Relaxed structures from a DFT study of a free-standing (111) film of 10 cation layers cut from polar orthorhombic (Pca21) ZrO2; polar axis c, with 1 × (F⁻ added on the positive face and O replaced by F on the negative face) per 46 Å² cell

They can include metastable forms, forms that only their symmetry keeps from distorting, and reference structures, such as a clean host or a free molecule. Many lattices were held, and may come from another functional. Learned potentials proposed many of the starting structures, and made any amorphous part.

A film (2 F, 79 O and 40 Zr atoms), relaxed in r2SCAN+rVV10:
121
Lattice="7.1749 0 0 3.5716 6.3778 0 0 0 43.2" pbc="T T F"
F 5.799 4.593 6.977
O 0.747 0.305 7.447
O 8.76 5.741 7.43
O 3.673 2.561 7.594
Zr 3.586 4.92 8.094
Zr 5.261 1.309 8.33
Zr 1.842 1.72 8.338
O 6.926 2.588 8.332
Zr 7.216 4.665 8.447
O 3.368 0.308 8.985
O 9.117 3.754 9.113
O 5.043 4.69 9.432
O 6.351 0.009 9.613
O 4.653 2.064 10.27
O 1.588 1.436 10.36
O 7.259 4.639 10.641
Zr 3.487 0.455 11.133
Zr 5.367 3.712 11.239
Zr 8.853 3.386 11.3
Zr 7.189 0.231 11.421
O 3.348 4.498 11.562
O 6.98 2.301 11.939
O 5.484 5.792 12.109
O 5.157 0.185 12.24
O 2.858 2.013 12.482
O 5.175 3.446 13.343
O 8.204 4.077 13.262
O 7.253 0.281 13.672
Zr 7.044 2.466 14.08
Zr 8.955 5.725 14.194
Zr 5.248 5.386 14.275
O 3.368 0.135 14.428
Zr 3.583 2.264 14.375
O 3.369 4.316 14.915
O 5.452 1.434 15.052
O 1.569 2.181 15.177
O 6.432 4.036 15.46
O 4.627 6.081 16.241
O 8.747 5.474 16.3
O 3.648 2.297 16.631
Zr 3.442 4.486 17.051
Zr 5.245 1.028 17.235
Zr 1.779 1.37 17.151
Zr 7.152 4.286 17.338
O 6.942 2.147 17.37
O 6.943 6.336 17.88
O 9.02 3.454 18.012
O 5.14 4.191 18.145
O 10.003 6.056 18.422
O 4.632 1.719 19.204
O 1.57 1.116 19.261
O 7.218 4.313 19.598
Zr 3.441 0.128 20.015
Zr 5.349 3.387 20.117
Zr 8.815 3.046 20.199
O 3.337 4.165 20.332
Zr 3.548 6.305 20.301
O 6.942 1.975 20.846
O 5.414 5.473 20.975
O 8.711 6.208 21.109
O 2.83 1.697 21.385
O 5.141 3.135 22.227
O 8.203 3.736 22.169
O 3.613 6.331 22.563
Zr 7.012 2.145 22.98
Zr 8.919 5.405 23.081
Zr 5.21 5.065 23.161
Zr 3.547 1.945 23.266
O 6.908 6.183 23.294
O 3.338 3.993 23.81
O 5.413 1.114 23.94
O 1.536 1.846 24.072
O 6.401 3.716 24.35
O 4.603 5.752 25.132
O 8.712 5.154 25.192
O 3.612 1.971 25.528
Zr 3.409 4.164 25.943
Zr 1.743 1.045 26.045
Zr 5.21 0.706 26.13
Zr 7.115 3.964 26.23
O 6.91 1.823 26.255
O 6.91 6.01 26.779
O 1.808 3.135 26.903
O 5.107 3.864 27.04
O 9.978 5.733 27.311
O 4.608 1.394 28.099
O 1.534 0.798 28.156
O 7.18 3.984 28.498
Zr 6.979 6.177 28.911
Zr 5.31 3.07 29.017
Zr 1.607 2.721 29.083
O 3.306 3.839 29.219
Zr 3.511 5.979 29.196
O 6.905 1.651 29.747
O 5.373 5.161 29.871
O 8.678 5.869 29.997
O 2.822 1.381 30.264
O 5.127 2.84 31.143
O 8.205 3.379 31.067
O 3.567 6.006 31.464
Zr 6.978 1.826 31.867
Zr 8.884 5.063 31.979
Zr 3.515 1.643 32.142
Zr 5.163 4.768 32.104
O 6.881 5.857 32.172
O 3.297 3.657 32.729
O 5.363 0.812 32.821
O 1.518 1.446 32.947
O 6.445 3.4 33.252
O 8.7 4.902 34.066
O 4.553 5.42 34.06
O 3.582 1.685 34.421
Zr 5.105 0.352 34.926
Zr 1.68 0.801 34.902
Zr 3.368 3.802 34.918
O 6.838 1.378 35.201
Zr 6.938 3.707 35.164
O 1.635 2.845 35.681
O 6.83 5.838 35.664
O 5.082 3.441 35.88
F 9.865 5.383 36.223
